- Sr$_{2}$Pt$_{2}$Al$_{3}$ (C2/m, monoclinic), (001) slab, 19.4 Å thin film: HSE06 density of states N(E) averaged over approximately E$_{F}$ ± 0.2 eV 0.324 states/eV per atom
- RhCu (I4$_{1}$/amd, tetragonal), (101) slab, 9.9 Å thin film: mBEEF (remark: doubtful: it includes the strain energy of another functional's geometry) surface energy γ 1.84 J m-2